DFT results

1. O vacancy with extra NH, near the a-Al2O3/a-InGaZnO4 interface, distance from interface 1 into the amorphous Al2O3: 2.0 Å: HISS (remark: one site in one model; a lower structure may be missing; includes a wider rearrangement of the stack; not checked against measurements) passivation reaction energy (negative if exothermic) exchanging atoms with N2 molecules and H2 molecules (Fermi level at mid-gap of amorphous InGaZnO4) 0.51 eV, passivation reaction energy (negative if exothermic) from NH3, releasing H2 (Fermi level at mid-gap of amorphous InGaZnO4) 1.74 eV
2. isolated slab with 6 metal-atom layers built from bulk ferroelectric Pca21 HfO2 in the (010) orientation, bulk P along [001], 2 surface oxygen per face per 26 Å² cell replaced, each by 2 fluorine atoms: r2SCAN+rVV10 (remark: not checked against measurements; the k-mesh can miss a band edge) electron affinity (from the bulk band edge, mean of both faces) 2.67 eV
3. bare Cu(111), Cl atom (bonded to As; one of 2 alike) of intact adsorbed AsCl3, coverage 1.14 per nm²: r2SCAN ΔSCF on r2SCAN+rVV10 geometries (remark: not checked against measurements; at best metastable, as a reacted form is lower) core-level Cl 2p3/2 binding-energy shift (relative to Cl bonded to As in gaseous AsCl3, after adding the adsorbate-free surface's work function) -2.88 eV, initial-state part of the Cl 2p3/2 shift (relative to Cl bonded to As in gaseous AsCl3, after adding the adsorbate-free surface's work function) -0.04 eV, final-state (screening) part of the Cl 2p3/2 shift (relative to Cl bonded to As in gaseous AsCl3, after adding the adsorbate-free surface's work function) -2.84 eV
4. co-substituted antipolar Pbca-ZrO2 with Ta at a cation fraction of 12.5% and N at an anion fraction of 6.25%, stress-free, Zr28Ta4O60N4 SQS supercell, one configuration: r2SCAN meta-GGA (remark: not checked against measurements) energy relative to the polar Pca21 phase -3.2 meV per formula unit
5. BaGeZn [P63/mmc, No. 194], structure optimized with r2SCAN: r2SCAN + SOC product ρλ of resistivity and mean free path (constant mean free path, along a) 57.2 ×10⁻¹⁶ Ω m², product ρλ of resistivity and mean free path (constant mean free path, along c) 140 ×10⁻¹⁶ Ω m², product ρλ of resistivity and mean free path (constant mean free path, from the conductivity's mean over directions) 71.3 ×10⁻¹⁶ Ω m²
6. MoHCl4···AlH2Cl product complex formed by gas-phase ligand exchange between MoCl5 and AlH3, multiplicity = 2: ωB97M-V//ωB97X-D3(BJ) (ωB97X-V for some structures) (remark: not checked against measurements) enthalpy at 298 K relative to the separated reactants -270.3 kJ/mol
7. B2 ruthenium aluminide, gold-for-ruthenium substitution (Au(Ru)): DFT (PBEsol) (remark: not checked against measurements) change in formation energy at a hydrostatic volume change of -1.5% 66 meV, change in formation energy at a hydrostatic volume change of +1.5% -65 meV, change in formation energy at -2% biaxial strain in the (001) plane 104 meV, change in formation energy at +2% biaxial strain in the (001) plane -74 meV, change in formation energy at -1% strain under uniaxial stress along [100] 17 meV, change in formation energy at +1% strain under uniaxial stress along [100] -14 meV
8. zinc oxide, vacant zinc site paired with a silicon-for-zinc substitution (Vac(Zn)–Si(Zn)), charge 0, atom: Si with 4 O at 1.62 to 1.68 Å, part of the defect: r2SCAN meta-GGA Bader charge of Si (ground state) 3.19 e
9. clean Ru(0001), reaction Ru(tmm)(CO)3 → C7H5O3Ru* + H* (by C-H scission; Ru(tmm)(CO)3 = tricarbonyl(trimethylenemethane)ruthenium) at a full inhibitor layer of CF3COOH (bound by CF3COOH → C2O2F3* + ½ H2; 6.3 per nm²), surface cell area 1.57 nm²: rev-vdW-DF2//r2SCAN+rVV10 (remark: not checked against measurements; a surface atom is drawn up, over an unknown barrier; from a constrained structure, not a true saddle; the inhibitors move aside, over an unknown barrier) transition-state energy (relative to the separated reactants) 7.11 eV, activation barrier (from the adsorbed state) 7.37 eV, shift of the transition-state energy by the inhibitor (inhibited less uninhibited surface, each at its best site) 10.14 eV
10. gaseous 1-C4F8, name: octafluoro-1-butene: ωB97X-D3(BJ) zero-point energy 1.287 eV
11. dissociation of SiBr2I2* into SiBrI2* and Br* on the Si-terminated TiSi(210) surface (lattice parameters b < c < a): harmonic transition-state theory on rev-vdW-DF2 (remark: this method missed its lab check on barriers; an adsorbate has partly split; an earlier saddle may be higher; it probably has a faster way to split; the saddle is mainly another motion than the bond's breaking) log10 of the forward rate constant in s⁻¹ (200 °C) 11.0, log10 of the forward rate constant in s⁻¹ (300 °C) 11.2, log10 of the forward rate constant in s⁻¹ (400 °C) 11.4
12. gas-phase reaction Zn(iPr)2 + NH3 → Zn(iPr)(NH2) + C3H8: ωB97M-V//PBE0-D3(BJ) (remark: not checked against measurements) reaction enthalpy at 298 K -57.2 kJ/mol, Gibbs energy of reaction at 298 K and 1 bar -65 kJ/mol, Gibbs energy of reaction at 500 K and 1 bar -72 kJ/mol, Gibbs energy of reaction at 700 K and 1 bar -78 kJ/mol
13. Pca2₁ ZrO2 with Y on 6.25% and Ta on 6.25% of the cation sites, (001) film, 0% biaxial strain, Zr28Y2Ta2O64 SQS cell, homogeneous polarization switching with polar and spacer layers interchanged: r2SCAN+rVV10 (remark: not checked against measurements) switching barrier 36.0 meV per formula unit, energy of the reversed state relative to the start, with the dopants left in place -2.0 meV per formula unit, spontaneous polarization (half the charge switched along c) 53.1 μC/cm²
14. rutile TiO2 with 1 Lu for Ti and 1 F for O in 8 formula units, lowest arrangement found, stress-free, space group Imm2: r2SCAN+rVV10 (remark: not checked against measurements; 4f levels left out) share of O in the valence band edge 0.97, share of Ti in the conduction band edge 0.93, share of O in the conduction band edge 0.06
15. thiophene adsorbed on bare α-Al2O3(0001), associative (non-dissociative) adsorption at 0.73 nm⁻²: rev-vdW-DF2//r2SCAN+rVV10 (remark: not checked against measurements) adsorption energy (negative if bound) -0.94 eV
16. rhodium silicide [P213, No. 198]: PBEsol on rescaled r2SCAN geometries (remark: not checked against measurements) bulk ballistic conductance per area at 300 K (along [100]) 0.0982 ×10¹⁵ S/m²
17. the gas-phase dissociative ionization e⁻ + Ga(MeCp)Me2 → Ga(MeCp)Me⁺ + CH3 + 2 e⁻: PBE0-D3(BJ)//ωB97X-D3(BJ) (remark: not checked against measurements) thermochemical threshold energy at 0 K 8.28 eV
18. AlF3 + Al(CH3)2Cl → AlClF2 + Al(CH3)2F (gas-phase ligand exchange): collision-limit rate theory on CCSD(T)//ωB97X-D3(BJ) (remark: not checked against measurements; no saddle was found, and the real rate may be far lower; the pair may be trapped as a complex) log10 of an upper bound on the rate constant in cm³ molecule⁻¹ s⁻¹ (100 °C, high-pressure limit) -9.6, log10 of an upper bound on the rate constant in cm³ molecule⁻¹ s⁻¹ (200 °C, high-pressure limit) -9.5, log10 of an upper bound on the rate constant in cm³ molecule⁻¹ s⁻¹ (300 °C, high-pressure limit) -9.5, log10 of an upper bound on the rate constant in cm³ molecule⁻¹ s⁻¹ (400 °C, high-pressure limit) -9.5
19. the reaction TiHCl* → TiCl* + H* on N/Ti-terminated TiN(100): rev-vdW-DF2 (remark: the saddle has no imaginary mode on a rigid slab) Ti-H distance in the transition state (breaking bond) 4.16 Å, net Bader charge on the adsorbate in the transition state -0.21 e, zero-point correction to the forward barrier -0.04 eV
20. elementary step cyclo[C(CHCH3)CHCHCHCH]* + O* -> cyclo[C(CHCH2)CHCHCHCH]* + OH* on the Rh(111) surface: RPBE//rev-vdW-DF2 activation barrier from the separately adsorbed reactants 1.52 eV
21. reaction Hf(CF3)Cl3(g) → Hf(CF3)Cl2(g) + Cl(g): r2SCAN-D4//ωB97X-D3(BJ) (remark: not checked against measurements) bond dissociation energy at 0 K 5.43 eV
22. Pca2₁ ZrO2 with Y on 6.25% and Ta on 6.25% of the cation sites, stress-free boundary conditions, one quasirandom Zr28Y2Ta2O64 simulation cell, whole-cell polarization switching that swaps polar and spacer layers: r2SCAN+rVV10 (remark: not checked against measurements) energy of the reversed state relative to the start, with the dopants left in place -1.9 meV per formula unit, spontaneous polarization (half the charge switched along c) 53.2 μC/cm²
23. Mo(110) surface with a 1/2 ML (2×1) oxygen overlayer in threefold sites, surface Mo atom (bonded to O and 10 Mo; 1.2 Å below the surface's top heavy atom; one of 8 alike): PBEsol ΔSCF on r2SCAN+rVV10 geometries core-level Mo 3d5/2 binding energy (from the Fermi level, calibrated to one measured line) 228.00 eV, core-level Mo 3d5/2 binding-energy shift (relative to the substrate's own line) 0.10 eV
24. gaseous TaF5(NMe3), name: pentafluoro(trimethylamine)tantalum: ωB97X-D3(BJ) shortest Ta-F distance (center to ligand) 1.862 Å, longest Ta-F distance (center to ligand) 1.893 Å, Ta-N distance 2.357 Å, smallest F-Ta-F angle 88 degrees, largest F-Ta-F angle 166 degrees, smallest F-Ta-N angle 81 degrees
25. amorphous InGaZnO4 (cooled at 270 K/ps), O atom (neighbours Ga at 1.77 Å (which has 4 O), Ga at 1.86 Å (4 O), In at 2.10 Å (5 O); 3.3 Å from the defect) at an O vacancy (charge +2; the missing O was bonded to 1 In and 2 Ga; nearest metals Ga at 2.1 Å, In at 2.2 Å, Ga at 2.4 Å, Zn at 3.0 Å and Ga at 3.0 Å): r2SCAN meta-GGA (remark: not checked against measurements; a learned potential made the glass; includes a lasting rearrangement of the glass; without the cell's charged background, about 0.2 eV higher per unit of positive charge; with the core hole its sign may differ) initial-state O 1s binding-energy shift (relative to its element's mean in the defect-free film) 0.73 eV, initial-state O 1s binding-energy shift (relative to the same atom without the defect) 0.69 eV
26. antipolar o-Hf0.5Zr0.5O2 (Pbca) with 6.25% Sm cation substitution compensated by 1.56% vacancies on the O sublattice, stress-free, Hf15Zr15Sm2O63 SQS supercell, one configuration: DFT (PBEsol) (remark: not checked against measurements) shortest edge of the pseudocubic cell 5.029 Å, middle edge of the pseudocubic cell 5.093 Å, longest edge of the pseudocubic cell 5.253 Å
27. Ga7Pd3 [Im-3m, No. 229], structure optimized with r2SCAN: r2SCAN + SOC ballistic conductance per area (across the (001) plane) 0.447 ×10¹⁵ S/m², ballistic conductance per area (across the (110) plane) 0.413 ×10¹⁵ S/m², ballistic conductance per area (across the (111) plane) 0.424 ×10¹⁵ S/m²
28. t-phase HfO2 (P42/nmc) with 6.25% Cr (cation-site basis) and 1.56% compensating O vacancies (O-site basis), stress-free, Hf30Cr2O63 SQS supercell, one configuration: HSE06 hybrid DFT (remark: not checked against measurements; the tetragonal cell is distorted, and is tetragonal only on average) shortest edge of the pseudocubic cell 5.063 Å, middle edge of the pseudocubic cell 5.080 Å, longest edge of the pseudocubic cell 5.229 Å
29. polar Pca2₁ phase of HfO2 with 6.25 cat.% Ce, (111) film with εxx = εyy = -1% in the film plane, one Hf30Ce2O64 SQS supercell, homogeneous reversal via space group Pbcm, O atoms traversing the cation planes: DFT-LDA (remark: not checked against measurements) switching barrier 153.5 meV per formula unit, energy of the reversed state relative to the start, with the dopants left in place 3.0 meV per formula unit, spontaneous polarization (half the charge switched along c) 68.2 μC/cm²
30. molybdenum monocarbide [P-6m2, No. 187], Ru impurity, element-rich limits at μi = μi(pure element) or where a vacancy formation energy reaches zero, other compounds neglected: RPBE on r2SCAN geometries (remark: the same calculation in r2SCAN missed its lab check) equilibrium activation energy of diffusion by Mo vacancies, from its most stable site (Mo-rich) 8.54 eV, equilibrium activation energy of diffusion by Mo vacancies, from its most stable site (C-rich) 8.17 eV
31. amorphous In-Ga-Zn oxide (In:Ga:Zn = 1:3:2), O atom (bonded to 2 Ga and 1 Zn at 1.84 to 2.01 Å), defect-free, quenched sample 5: LAK on r2SCAN geometries (remark: such values missed their lab check; a learned potential made the glass) quadrupole coupling C_Q of ¹⁷O 3.49 MHz
32. Pca2₁ HfO2 with Si on 6.25% and Ce on 6.25% of the cation sites, stress-free, Hf28Si2Ce2O64 SQS supercell, one configuration: r2SCAN+rVV10 mean static permittivity (at fixed strain) 24.3, static permittivity along the long axis a (at fixed strain) 19.3, static permittivity along b (at fixed strain) 25.4, static permittivity along the polar axis c (at fixed strain) 28.3